* monoclinic MnSb2S4: r²SCAN+rVV10 (remark: without scattering by spins) average lattice thermal conductivity κL at 300 K without isotope scattering (Boltzmann transport equation, r2SCAN) 1.97 W/(m·K), LTC in the direction of easiest heat flow at 300 K from the phonon Boltzmann equation at the r2SCAN level 3.59 W/(m·K)